Calculated properties

When Al2CuPdLa [P4/nmm] is calculated with r2SCAN meta-GGA, the intraband plasma frequency is 4.32 eV, the rms electron group velocity at E_F is 4.53 ×10⁵ m/s, the ρλ is 12.7 ×10⁻¹⁶ Ω m², the minimum plasma frequency is 2.91 eV, the maximum plasma energy ħω_p is 4.87 eV and the best-axis ρλ is 9.97 ×10⁻¹⁶ Ω m².
We ran r2SCAN meta-GGA on PdRuNi2 [P4/mmm] and found that its intraband plasma frequency is 5.56 eV, its rms electron group velocity at E_F is 4.32 ×10⁵ m/s, its ρλ is 7.50 ×10⁻¹⁶ Ω m², its minimum plasma frequency is 4.60 eV, its maximum plasma energy ħω_p is 5.98 eV and its best-axis ρλ is 6.44 ×10⁻¹⁶ Ω m².
When La2MgNi2 [Immm] is calculated with r2SCAN meta-GGA, the intraband plasma frequency is 3.17 eV, the rms electron group velocity at E_F is 3.16 ×10⁵ m/s, the ρλ is 17.0 ×10⁻¹⁶ Ω m², the minimum plasma frequency is 2.77 eV, the maximum plasma energy ħω_p is 3.50 eV and the best-axis ρλ is 14.8 ×10⁻¹⁶ Ω m².
We ran r2SCAN meta-GGA on PtFe4Zr [F-43m] and found that its intraband plasma frequency is 2.98 eV, its rms electron group velocity at E_F is 2.11 ×10⁵ m/s, its ρλ is 16.8 ×10⁻¹⁶ Ω m² and its spin polarization of the current is 50 %.
We ran r2SCAN meta-GGA on hcp Au [P63/mmc] and found that its intraband plasma frequency is 9.16 eV, its rms electron group velocity at E_F is 14.3 ×10⁵ m/s, its ρλ is 8.42 ×10⁻¹⁶ Ω m², its minimum plasma frequency is 9.13 eV, its maximum plasma energy ħω_p is 9.17 eV and its best-axis ρλ is 8.23 ×10⁻¹⁶ Ω m². Experimentally, Au (Fm-3m) has a plasma energy of 9 eV.
When GaCo2YC [Cmcm] is calculated with r2SCAN meta-GGA, the intraband plasma frequency is 2.83 eV, the rms electron group velocity at E_F is 2.81 ×10⁵ m/s, the ρλ is 18.7 ×10⁻¹⁶ Ω m², the minimum plasma frequency is 2.36 eV, the maximum plasma energy ħω_p is 3.09 eV and the best-axis ρλ is 15.1 ×10⁻¹⁶ Ω m².
When GaPdHf [P-62c] is calculated with r2SCAN meta-GGA, the intraband plasma frequency is 1.83 eV, the rms electron group velocity at E_F is 2.52 ×10⁵ m/s, the ρλ is 40.7 ×10⁻¹⁶ Ω m², the minimum plasma frequency is 0.99 eV, the maximum plasma energy ħω_p is 2.85 eV and the best-axis ρλ is 18.3 ×10⁻¹⁶ Ω m².
When Ga2Rh2CoMnTi2 [P-4m2] is calculated with r2SCAN meta-GGA, the intraband plasma frequency is 2.62 eV, the rms electron group velocity at E_F is 3.23 ×10⁵ m/s, the ρλ is 25.5 ×10⁻¹⁶ Ω m², the minimum plasma frequency is 2.58 eV, the maximum plasma energy ħω_p is 2.64 eV and the best-axis ρλ is 24.9 ×10⁻¹⁶ Ω m².